DFT results

PBE+D3(BJ) gives a sheet of SnZnSe2 (space group R3m) (2 layers) (remark: doubtful) an ionization potential (IP) of 4.57 eV.

rev-vdW-DF2 predicts that Cl substituting for S (site 1 of 2) in 3R-WS2 (space group R3m) (1 in 32) (remark: doubtful: it includes the strain energy of another functional's geometry) has a ΔE_sub of 1.66 eV.

LAK gives a neutral P-on-Al antisite (site 4 of 4) in Al4P3Sb (space group Cm) (32-atom cell, from the pure elements) (remark: doubtful: it includes the strain energy of another functional's geometry) a formation enthalpy of 3.68 eV.

GGA-PBEsol gives a gold-for-platinum substitution (next to 2 Pd, 2 Pt and 6 Si) in Pt2PdNiSi4 (space group Pm) (with 12.5% gold) a lattice parameter along the a axis of 5.440 Å, a cell length b of 3.527 Å, a c of 5.905 Å, a mean distance between the dopant and its 10 nearest neighbours of 2.700 Å and a relative change in mean atomic volume of 0.683 %.

GGA-PBE predicts that a fluorine-for-nitrogen substitution in rock-salt zirconium(III) nitride (space group Fm-3m) (on 1 of 16 sublattice sites) has a ΔE_sub of 0.15 eV.

revPBE predicts that the (100) surface of WTiO4 (space group Imm2) (4.0 Å film) (remark: doubtful: it includes the strain energy of another functional's geometry) has a γ_surf of 0.43 J m⁻².

GGA-PBEsol predicts that the (001) surface of NaSb (space group P21/c) (11.0 Å film) has an ionization potential (IP) of 3.49 eV.

DFT-LDA gives a (001)-oriented B1 cadmium monoxide surface (7.0 Å slab) a γ_surf of 0.95 J m⁻². In the lab, CdO (Fm-3m) shows a mean surface energy of 0.5 J/m² (rough surface enthalpy from heat of dissolution of powder, heat of solution calorimetry).

HSE predicts that In substituting for Si (next to 4 Ge) in SiGe (space group P-6m2) (25% In) (remark: doubtful) has a net magnetic moment of the simulation cell (spin only) of 0.000 μB and a maximum site-projected spin moment of 0.000 μB.

GGA-PBEsol gives the (11-20) surface of In4NPAs2 (space group R3m) (10.2 Å film) an electron affinity (EA) of 4.60 eV.

GGA-PBE predicts that the (010) surface of CuSc (space group Cmcm) (9.9 Å film) (remark: doubtful: it includes the strain energy of another functional's geometry) has a γ_surf of 1.17 J m⁻².

GGA-PBE predicts that a (001)-oriented wolframite-type nickel tungsten oxide surface (7.4 Å slab) has an average nearest-neighbour interatomic distance of 1.860 Å, a film thickness measured between the outermost atomic centers of 6.733 Å and a minimum distance between any two atoms of 1.785 Å.